First-principles data

CuMgP4Sn2 in I-4 by r²SCAN -> DOS at EF with SOC 0.45 per eV per atom